rev-vdW-DF2 predicts that gaseous Cu(tfac)2 (from the solid, SG P-1, 1 formula unit in the primitive cell) has a lowest vibrational frequency in the harmonic approximation of 9 1/cm. rev-vdW-DF2 predicts that gaseous Ti2(OiPr)4Cl4 (from the solid, SG P21/c, 2 formula units in the primitive cell) has a lowest vibrational frequency in the harmonic approximation of 13 1/cm.